Calculated properties

1. amorphous InGaZnO4 with a low mass density of 4.75 g cm⁻³, O atom (neighbours Ga at 1.91 Å (which has 4 O), Zn at 2.07 Å (4 O), Zn at 2.09 Å (4 O), Zn at 2.12 Å (4 O)), defect-free, melt-quenched sample 1, broadened by 1 eV, energy scale aligned to the experimental peak of ZnO: r2SCAN with half a core hole (remark: not checked against measurements; a learned potential made the glass) O K-edge σ_abs at peak 1 of 3 1.17 Mb, σ_peak (O K-edge, 2nd of 3 peaks) 0.98 Mb, peak absorption cross section σ_peak at the oxygen K edge (3rd peak out of 3) 0.94 Mb